Calculated properties

* low-density amorphous structure of InGaZnO$_4$ at 5.24 grams per cubic centimetre, Zn atom (with a share of the trapped electrons; neighbours O at 1.89 and 1.95 Å; nearest metal Zn at 2.56 Å; 1.77 Å from the defect) at an O vacancy holding one H (charge -1; as H on metal; the missing O was bonded to 1 In and 2 Zn; nearest metals In at 1.7 Å, Zn at 1.8 Å, Zn at 1.9 Å, Zn at 2.5 Å and Zn at 3.2 Å): DFT-r2SCAN (remark: such values missed their lab check; a learned potential made the glass; metals trap two of the electrons, and in HSE06 such forms are almost never as stable as charge +1) C_Q(⁶⁷Zn) 46.0 MHz, asymmetry parameter of the nuclear quadrupole interaction 0.35
* amorphous oxide with a metal composition of In:Ga:Zn = 1:3:6, Zn atom (bonded to 4 O; 2.81 Å from the defect) at interstitial H (charge -1; as a hydroxyl; nearest metals Ga at 2.3 Å, Zn at 2.4 Å, Zn at 2.7 Å, Zn at 2.8 Å and In at 3.0 Å): LAK on r2SCAN geometries (remark: such values missed their lab check; a learned potential made the glass; metals trap two of the electrons, and in HSE06 such forms are almost never as stable as charge +1) C_Q(⁶⁷Zn) -31.1 MHz
* amorphous oxide with a metal composition of In:Ga:Zn = 4:1:1, Zn atom (bonded to 4 O; 3.39 Å from the defect) at an O vacancy holding one H (charge +1; as H on metal; the missing O was bonded to 2 In, 1 Ga and 1 Zn; nearest metals In at 2.1 Å, Ga at 2.1 Å, In at 2.2 Å, Zn at 2.4 Å and Zn at 3.4 Å): LAK on r2SCAN geometries (remark: such values missed their lab check; a learned potential made the glass) C_Q(⁶⁷Zn) 24.2 MHz
* amorphous oxide with a metal composition of In:Ga:Zn = 2:1:1, Zn atom (bonded to 4 O; 3.52 Å from the defect) at an O vacancy (charge +2; the missing O was bonded to 2 In, 1 Ga and 1 Zn; nearest metals In at 2.1 Å, Zn at 2.4 Å, Ga at 2.4 Å, In at 2.7 Å and In at 3.5 Å): LAK on r2SCAN geometries (remark: such values missed their lab check; a learned potential made the glass; the structure isn't a minimum in HSE06) C_Q(⁶⁷Zn) -21.3 MHz